Calculated properties

cubic perovskite BaGeO3 by r2SCAN → average Ba Bader charge 1.57 e, average Ge Bader charge 2.47 e, average O Bader charge -1.35 e
PbMn2Br6 (#12) by r2SCAN+U+rVV10 → conduction-band effective mass along c 0.36 m₀, electron effective mass along [010] 1.3 m₀, effective electron mass along a* 30 m₀
CuCoAlO4 (P4122) by r2SCAN+U → average Cu Bader charge 1.39 e, average Co Bader charge 1.40 e, average Al Bader charge 2.58 e, average O Bader charge -1.35 e
C4H5N3S (#2) by r2SCAN+rVV10 → m_e* 2.10 m₀
C13H11N7O3 (#13) by r2SCAN+rVV10 → average volume of carbon atoms by Bader partitioning 8.7 Å³, average volume of hydrogen atoms by Bader partitioning 5.5 Å³, average volume of oxygen atoms by Bader partitioning 19.0 Å³, average volume of nitrogen atoms by Bader partitioning 14.0 Å³
Rb3OsO4(OH)2 (#11), 189Os Mössbauer parameters by r2SCAN → δ(Os) relative to the ¹⁸⁹Ir source -2.00 mm/s
Ru5Ir3 (#65) by r2SCAN → volume 13.8 Å^3/atom
Hf3CN2 (Immm) by r2SCAN → reflectance at 450 nm 18 %, reflectance at 550 nm 68 %, reflectance at 633 nm 84 %, reflectance at 650 nm 86 %
La7Pt2Te2 (Imm2) by r2SCAN → volume 32.2 Å^3/atom
Na2MgGeSe4 (#121) by HSE06 → calculated smallest direct gap 2.52 eV, calculated fundamental gap including spin–orbit effects 2.51 eV
YIrGa4 (#51) by r2SCAN → V_zz(Y) 5.91 ×10²¹ V/m², Y-site field-gradient asymmetry parameter 0.75
Hf3ZrN2 (P-3m1) by r2SCAN → B_0 179 GPa
La2Mg16Ag (R3m) by r2SCAN → formation energy per atom -0.09 eV/atom
ordered LaPd2Sn1.5Ge0.5 (#115) by r2SCAN → V_zz(La) 2.51 ×10²¹ V/m², La-site field-gradient asymmetry parameter 0.55, absolute value of eQV_zz/h at the lanthanum nucleus 12.5 MHz, frequency of the uppermost La NQR line 2.59 MHz, V_zz(Ge) -8.68 ×10²¹ V/m², Ge-site field-gradient asymmetry parameter 0.00
La4PS3 (Pm-3m) by r2SCAN+rVV10 → reflectance at 450 nm 21 %, reflectance at 550 nm 13 %, reflectance at 633 nm 14 %, reflectance at 650 nm 19 %
Ca4Ag2Au (#166) by r2SCAN → formation energy per atom -0.37 eV/atom